Relaxed structures from a DFT study of Be on In's site at the In core of the perfect 60° dislocation in InP (F-43m)

They can include metastable forms and reference structures, such as a clean host or a free molecule. Learned potentials proposed many of the starting structures, and made any amorphous part.

The defect in the dipole's cell (BeIn287P288, charge +1), relaxed in r2SCAN:
576
Lattice="19.6787 -20.5315 -0.9592 23.5939 20.5315 0.4259 0 0 16.707" pbc="T T T"
P 23.927 -3.846 -0.064
In 19.051 -2.97 -0.068
In 26.336 -2.999 -0.058
P 16.71 -3.875 0.041
P 21.712 -7.247 0.125
P 29.053 -7.226 0.136
In 24.116 -6.406 0.09
P 31.451 -3.668 0.075
P 21.521 -17.536 0.217
In 23.985 -16.663 0.208
P 24.14 -14.097 0.227
In 26.586 -13.27 0.23
P 26.632 -10.685 0.192
In 21.79 -9.804 0.202
In 29.066 -9.833 0.216
In 16.908 -6.411 0.209
In 31.473 -6.301 0.186
P 11.414 -0.63 0.237
In 16.901 -16.588 0.282
P 16.978 -14.058 0.345
In 19.38 -13.206 0.268
P 19.389 -10.659 0.265
In 14.629 -9.837 0.404
P 14.552 -7.311 0.414
P 12.251 -10.704 0.542
In 12.056 -3.082 0.459
In 33.935 -2.887 0.512
In 9.825 -6.617 0.648
P 42.112 -0.46 0.598
In 37.929 0.692 0.633
P 7.413 -7.346 0.772
P 9.797 -4.13 0.806
P 38.056 3.164 0.793
In 5.351 -2.943 0.937
In 35.87 7.318 0.899
In 33.551 4.029 0.973
P 33.473 6.531 1.025
P 6.032 -0.457 1.145
P 34.039 -0.299 1.098
In 1.312 0.467 1.115
P 31.192 3.15 1.082
In 31.025 10.67 1.114
In 8.569 0.382 1.166
In 31.677 0.685 1.198
P 9.217 2.894 1.195
In 28.68 7.328 1.184
P 28.63 9.853 1.213
In 11.8 3.603 1.279
In 26.475 3.87 1.341
P 11.778 6.25 1.255
P 26.326 6.413 1.299
In 14.192 7.205 1.319
P 14.208 9.823 1.256
P 21.486 9.817 1.342
In 16.639 10.678 1.325
In 23.887 10.688 1.309
P 23.948 13.246 1.349
P 16.714 13.269 1.332
In 26.345 14.142 1.302
P 16.864 2.958 1.441
P 19.119 6.396 1.379
In 21.524 7.253 1.366
In 19.164 14.088 1.372
P 19.387 16.659 1.44
P 26.535 16.692 1.4
In 21.851 17.544 1.443
P 14.923 -0.553 1.468
P 24.132 2.958 1.462
In 19.27 3.829 1.468
In 17.266 0.406 1.628
P 22.184 -0.457 1.718
P 29.49 -0.429 1.672
In 24.552 0.425 1.71
P 20.281 -3.845 2.041
In 22.662 -2.986 2
P 27.654 -3.813 2.074
In 15.498 -3.002 2.111
In 30.087 -2.939 2.127
P 25.366 -7.247 2.192
In 20.487 -6.396 2.208
In 27.787 -6.393 2.213
In 20.379 -16.653 2.315
In 22.953 -13.231 2.318
P 22.993 -10.666 2.293
P 30.277 -10.733 2.318
In 25.414 -9.822 2.275
P 18.108 -7.271 2.299
P 32.72 -7.172 2.302
P 17.949 -17.558 2.361
P 20.533 -14.095 2.351
In 18.189 -9.817 2.36
In 35.183 -6.371 2.448
In 15.802 -13.231 2.453
P 15.804 -10.694 2.482
In 13.36 -6.475 2.516
P 13.217 -3.956 2.525
P 35.34 -3.775 2.489
In 37.861 -3 2.546
In 11.051 -9.909 2.648
P 11.014 -7.403 2.718
P 38.5 -0.473 2.741
In 41.022 0.447 2.708
In 6.286 -6.454 2.879
In 8.767 -3.18 2.923
Be 34.505 0.801 2.928
In 36.893 3.924 2.941
P 6.367 -3.919 3.006
P 34.559 2.922 3.002
P 37.002 6.445 2.977
In 32.272 7.35 3.119
P 2.433 -0.434 3.197
In 4.912 0.456 3.229
In 29.968 3.961 3.196
P 29.898 6.486 3.238
P 32.228 9.861 3.184
P 9.517 -0.737 3.285
P 5.483 2.985 3.254
In 7.996 3.791 3.28
P 8.108 6.376 3.283
In 10.574 7.178 3.332
In 13.003 10.735 3.331
In 27.453 10.713 3.31
In 13.557 0.257 3.433
P 13.143 2.84 3.389
P 27.672 2.997 3.436
P 15.456 6.371 3.423
In 25.123 7.273 3.392
P 17.859 9.821 3.419
P 25.073 9.824 3.389
In 20.281 10.669 3.432
P 27.481 13.251 3.377
In 22.777 14.11 3.445
In 15.559 3.782 3.498
In 22.91 3.842 3.535
P 22.743 6.397 3.456
In 17.876 7.24 3.459
P 20.357 13.238 3.458
P 22.995 16.67 3.524
In 25.423 17.582 3.5
P 20.529 2.972 3.573
In 28.193 0.507 3.72
P 18.551 -0.452 3.758
P 25.849 -0.457 3.804
In 20.924 0.427 3.768
P 23.93 -3.841 4.116
In 19.051 -2.97 4.109
In 26.337 -2.987 4.126
P 16.71 -3.875 4.217
P 21.711 -7.251 4.302
P 29.088 -7.195 4.313
In 24.116 -6.404 4.269
P 31.57 -3.575 4.257
P 21.525 -17.537 4.396
In 23.987 -16.661 4.385
P 24.145 -14.094 4.405
In 26.591 -13.261 4.407
In 19.356 -13.231 4.444
P 19.382 -10.678 4.442
P 26.645 -10.674 4.369
In 21.782 -9.811 4.379
In 29.079 -9.81 4.392
In 16.907 -6.412 4.386
In 31.513 -6.23 4.366
P 11.414 -0.63 4.414
In 16.821 -16.661 4.455
P 16.957 -14.114 4.524
In 14.625 -9.839 4.582
P 14.551 -7.312 4.59
In 12.055 -3.082 4.635
In 34.182 -2.795 4.558
P 12.246 -10.708 4.721
P 34.832 -0.26 4.714
In 9.824 -6.617 4.824
P 42.121 -0.472 4.778
In 37.356 0.481 4.826
P 7.412 -7.346 4.949
P 9.797 -4.13 4.983
P 38.011 2.967 4.97
In 5.35 -2.943 5.114
In 33.501 3.99 5.095
In 35.858 7.313 5.082
P 33.466 6.506 5.169
P 6.03 -0.457 5.323
In 8.568 0.383 5.342
In 1.314 0.466 5.289
P 31.137 3.143 5.274
In 28.684 7.323 5.333
In 31.024 10.669 5.288
P 9.218 2.895 5.372
P 11.779 6.251 5.433
P 14.21 9.826 5.434
P 28.63 9.85 5.379
In 11.801 3.604 5.456
In 26.468 3.868 5.526
P 26.328 6.412 5.472
In 14.193 7.207 5.496
In 21.524 7.253 5.543
P 21.486 9.817 5.519
In 16.64 10.687 5.501
In 23.887 10.689 5.483
P 23.946 13.248 5.526
P 16.71 13.28 5.5
In 19.159 14.108 5.542
In 26.344 14.142 5.478
P 14.924 -0.552 5.644
P 16.865 2.958 5.616
P 24.126 2.957 5.634
In 19.271 3.829 5.643
P 19.12 6.397 5.556
P 19.364 16.681 5.603
P 26.534 16.692 5.577
In 21.836 17.539 5.617
In 17.266 0.407 5.803
P 22.189 -0.455 5.883
P 29.346 -0.432 5.88
In 24.562 0.424 5.85
P 20.281 -3.843 6.218
P 27.678 -3.81 6.242
In 22.661 -2.984 6.177
In 15.498 -3.001 6.287
In 30.118 -2.911 6.285
In 31.427 0.843 6.299
In 25.415 -9.821 6.449
P 25.372 -7.246 6.367
In 20.489 -6.394 6.383
In 27.793 -6.388 6.383
P 17.938 -17.568 6.529
In 20.364 -16.657 6.486
P 20.528 -14.1 6.525
In 22.948 -13.233 6.492
P 22.993 -10.667 6.467
P 30.28 -10.726 6.494
In 18.195 -9.812 6.535
P 18.111 -7.268 6.474
P 32.725 -7.159 6.478
In 15.816 -13.219 6.624
In 35.184 -6.35 6.619
P 15.813 -10.685 6.657
In 13.36 -6.474 6.692
P 13.218 -3.954 6.701
P 35.354 -3.756 6.659
In 37.876 -2.981 6.749
In 11.051 -9.905 6.824
P 11.014 -7.4 6.894
P 38.512 -0.47 6.864
In 40.978 0.444 6.856
In 34.073 0.699 7.017
In 6.285 -6.453 7.055
In 8.766 -3.178 7.099
In 36.973 3.941 7.074
P 6.365 -3.918 7.184
P 34.588 3.168 7.204
P 37.025 6.462 7.15
In 29.939 4.044 7.343
In 32.281 7.34 7.272
P 2.43 -0.435 7.375
In 4.909 0.455 7.406
P 5.484 2.984 7.431
P 29.883 6.547 7.423
P 32.231 9.856 7.353
P 9.518 -0.736 7.461
In 7.996 3.793 7.456
P 8.11 6.379 7.46
In 10.575 7.183 7.508
In 13.005 10.744 7.506
In 27.453 10.712 7.48
In 13.559 0.258 7.609
P 13.145 2.841 7.566
P 27.667 3.005 7.621
P 15.459 6.372 7.6
P 22.744 6.398 7.633
In 17.878 7.244 7.636
In 25.125 7.276 7.565
P 17.859 9.825 7.594
P 25.072 9.826 7.565
In 20.28 10.676 7.607
P 20.35 13.247 7.629
P 27.48 13.251 7.552
In 22.773 14.112 7.623
P 20.526 2.973 7.75
In 15.562 3.784 7.675
In 22.907 3.841 7.711
P 22.988 16.671 7.701
In 25.417 17.581 7.676
P 18.552 -0.451 7.931
In 20.927 0.429 7.935
In 28.074 0.489 7.915
P 25.761 -0.477 7.995
P 23.931 -3.848 8.288
In 19.05 -2.969 8.284
In 26.341 -2.995 8.291
In 24.116 -6.408 8.443
P 16.709 -3.874 8.393
P 31.568 -3.577 8.441
P 26.644 -10.674 8.545
P 21.711 -7.254 8.477
P 29.087 -7.196 8.489
In 31.511 -6.234 8.544
P 21.52 -17.538 8.566
In 16.827 -16.669 8.631
In 23.982 -16.662 8.559
P 24.142 -14.094 8.579
In 26.59 -13.261 8.583
In 19.357 -13.233 8.62
P 19.383 -10.68 8.617
In 21.783 -9.813 8.555
In 29.079 -9.81 8.569
In 16.908 -6.41 8.562
P 11.415 -0.627 8.59
P 16.961 -14.119 8.697
In 14.628 -9.835 8.756
P 14.552 -7.309 8.766
In 12.056 -3.08 8.811
In 34.18 -2.89 8.771
P 12.25 -10.704 8.895
P 42.104 -0.459 8.937
In 9.824 -6.614 8.999
In 37.461 0.444 8.987
P 7.414 -7.348 9.122
P 34.996 -0.418 9.074
P 38.025 2.957 9.136
P 9.798 -4.128 9.159
In 5.345 -2.945 9.292
In 33.465 4.065 9.309
In 35.867 7.316 9.251
P 31.111 3.179 9.425
P 33.456 6.566 9.364
P 6.03 -0.459 9.499
In 8.568 0.382 9.519
In 1.298 0.465 9.462
P 9.218 2.895 9.549
In 28.669 7.352 9.522
In 31.029 10.667 9.458
In 11.802 3.605 9.632
P 11.78 6.253 9.608
P 14.21 9.829 9.608
P 28.627 9.872 9.56
In 26.458 3.875 9.701
P 19.121 6.402 9.735
P 26.323 6.419 9.652
In 14.193 7.21 9.671
In 21.527 7.257 9.72
P 21.485 9.822 9.697
In 16.639 10.692 9.675
In 23.887 10.69 9.662
P 23.943 13.249 9.705
P 16.707 13.285 9.674
In 19.158 14.105 9.723
In 26.343 14.14 9.655
P 14.927 -0.549 9.82
P 16.868 2.96 9.794
P 24.117 2.961 9.814
In 19.274 3.833 9.823
P 19.374 16.672 9.794
P 26.528 16.691 9.755
In 21.838 17.549 9.798
P 29.326 -0.428 10.041
In 17.271 0.409 9.979
In 24.52 0.427 10.044
P 22.159 -0.462 10.065
In 22.658 -2.988 10.348
P 20.278 -3.847 10.392
P 27.671 -3.81 10.417
In 31.418 0.853 10.375
P 25.371 -7.247 10.543
In 15.499 -2.998 10.463
In 30.107 -2.905 10.458
P 22.994 -10.667 10.644
In 25.416 -9.822 10.626
P 18.109 -7.269 10.65
In 20.487 -6.396 10.558
In 27.791 -6.389 10.558
P 17.953 -17.568 10.707
In 20.374 -16.655 10.661
P 20.532 -14.098 10.703
In 22.951 -13.232 10.668
P 30.278 -10.73 10.67
In 18.195 -9.814 10.709
P 32.723 -7.167 10.656
In 15.817 -13.221 10.792
P 15.812 -10.687 10.831
In 35.189 -6.384 10.814
In 13.362 -6.469 10.867
P 13.219 -3.95 10.878
P 35.363 -3.799 10.88
In 37.88 -2.99 10.934
In 11.053 -9.898 10.996
In 41.002 0.443 11.04
P 11.016 -7.394 11.07
P 38.544 -0.481 11.074
In 6.289 -6.458 11.231
In 34.034 0.676 11.22
In 36.969 3.936 11.222
In 8.767 -3.179 11.276
P 37.025 6.457 11.322
P 6.367 -3.922 11.358
P 34.585 3.149 11.369
P 2.427 -0.434 11.545
In 29.92 4.057 11.508
In 32.271 7.37 11.468
P 32.228 9.88 11.539
P 9.518 -0.737 11.637
In 4.907 0.455 11.58
P 5.482 2.985 11.605
In 7.995 3.792 11.631
P 8.108 6.377 11.635
P 29.878 6.559 11.601
P 13.145 2.841 11.742
In 10.574 7.18 11.684
In 25.127 7.275 11.749
P 25.074 9.826 11.744
In 13.003 10.738 11.682
In 27.454 10.715 11.667
P 27.482 13.253 11.731
In 13.559 0.258 11.785
P 27.659 3.006 11.796
P 15.459 6.373 11.775
P 22.746 6.398 11.812
In 17.876 7.251 11.813
P 17.854 9.835 11.776
In 20.278 10.678 11.787
P 20.346 13.25 11.815
In 22.769 14.115 11.801
P 20.53 2.974 11.931
In 15.562 3.784 11.85
In 22.912 3.843 11.897
P 22.98 16.675 11.885
In 25.412 17.582 11.856
P 18.549 -0.451 12.114
In 20.922 0.429 12.124
In 28.062 0.49 12.079
P 25.75 -0.477 12.168
P 23.922 -3.851 12.463
In 19.052 -2.969 12.461
In 26.327 -2.995 12.461
In 24.112 -6.411 12.618
P 16.71 -3.873 12.57
P 31.555 -3.586 12.615
P 21.526 -17.535 12.744
In 23.988 -16.661 12.736
P 26.643 -10.676 12.722
In 21.783 -9.813 12.731
In 29.077 -9.816 12.746
P 21.708 -7.255 12.653
P 29.081 -7.201 12.665
In 16.909 -6.409 12.738
In 31.504 -6.244 12.72
In 16.843 -16.658 12.799
P 24.144 -14.094 12.755
In 26.591 -13.263 12.759
In 19.361 -13.23 12.796
P 19.383 -10.677 12.793
P 11.416 -0.627 12.767
P 16.962 -14.11 12.871
In 14.63 -9.831 12.929
P 14.553 -7.306 12.942
In 12.056 -3.08 12.989
In 34.16 -2.92 12.971
P 12.25 -10.695 13.068
P 42.126 -0.47 13.116
In 37.448 0.475 13.149
In 9.826 -6.615 13.178
P 7.414 -7.346 13.305
P 9.798 -4.128 13.336
P 34.984 -0.433 13.296
P 38.035 2.972 13.294
In 35.868 7.328 13.416
In 5.351 -2.944 13.465
In 33.483 4.063 13.47
P 33.462 6.564 13.541
In 1.319 0.467 13.642
P 31.118 3.207 13.577
In 31.028 10.67 13.649
P 6.029 -0.457 13.674
In 8.567 0.381 13.695
P 9.217 2.894 13.724
In 28.676 7.339 13.714
P 28.63 9.862 13.745
In 11.801 3.603 13.808
P 11.779 6.25 13.784
P 26.327 6.413 13.836
In 14.193 7.205 13.847
P 14.21 9.824 13.783
In 23.887 10.69 13.838
In 26.345 14.141 13.833
In 26.478 3.869 13.894
P 19.12 6.398 13.908
In 21.525 7.254 13.897
P 21.487 9.818 13.871
In 16.637 10.694 13.865
P 23.946 13.249 13.878
P 16.699 13.292 13.886
In 19.151 14.107 13.91
P 26.534 16.692 13.929
P 14.924 -0.552 13.999
P 16.865 2.959 13.971
P 24.132 2.962 13.999
In 19.271 3.83 13.999
P 19.35 16.681 14.001
In 21.826 17.542 13.986
P 29.318 -0.437 14.19
In 17.267 0.407 14.16
In 24.539 0.428 14.234
P 22.174 -0.458 14.25
In 31.41 0.865 14.44
In 22.66 -2.986 14.528
P 20.28 -3.844 14.57
P 27.648 -3.821 14.587
In 15.499 -3.001 14.641
In 30.073 -2.922 14.616
P 25.362 -7.252 14.719
In 20.489 -6.394 14.735
In 27.782 -6.4 14.732
In 20.381 -16.65 14.838
In 22.953 -13.232 14.844
P 22.991 -10.667 14.821
P 30.276 -10.734 14.847
In 25.412 -9.826 14.802
P 18.11 -7.265 14.827
P 32.718 -7.177 14.831
P 17.951 -17.551 14.888
P 20.533 -14.094 14.88
In 18.197 -9.809 14.885
In 15.819 -13.21 14.963
P 15.813 -10.678 15.007
In 13.361 -6.473 15.045
In 35.167 -6.347 15.018
P 13.219 -3.954 15.055
P 35.283 -3.735 15.144
In 37.827 -3.007 15.143
In 11.054 -9.905 15.176
P 11.015 -7.4 15.248
P 38.531 -0.481 15.232
In 41.043 0.453 15.205
In 6.286 -6.453 15.41
In 34.041 0.695 15.41
In 36.981 3.965 15.36
P 6.367 -3.918 15.536
In 8.767 -3.179 15.453
P 34.607 3.148 15.541
P 37.022 6.479 15.493
P 2.432 -0.433 15.73
In 29.974 4.024 15.716
In 32.284 7.348 15.657
P 32.232 9.861 15.721
P 9.517 -0.737 15.814
In 4.912 0.455 15.76
P 5.483 2.985 15.784
In 7.996 3.79 15.809
P 8.108 6.375 15.813
P 29.893 6.53 15.788
In 27.453 10.713 15.846
P 13.143 2.84 15.919
In 10.573 7.177 15.86
In 25.123 7.277 15.924
P 17.86 9.82 15.949
P 25.072 9.826 15.92
In 13.004 10.729 15.857
P 27.482 13.251 15.908
In 13.557 0.257 15.963
P 27.699 2.988 15.982
In 15.559 3.782 16.028
P 15.456 6.37 15.953
P 22.744 6.397 15.988
In 17.876 7.239 15.988
In 20.282 10.669 15.961
P 20.356 13.239 15.985
In 22.776 14.109 15.977
In 25.424 17.582 16.029
P 20.527 2.972 16.106
In 22.909 3.841 16.072
P 22.996 16.669 16.055
P 18.551 -0.452 16.291
In 20.925 0.429 16.304
In 28.112 0.466 16.278
P 25.787 -0.476 16.359
